DFT results

- tetragonal Pd2SrP2 in P4/mmm, no. 123: DFT-r2SCAN electrical resistivity at 300 K 29.6 μΩ-cm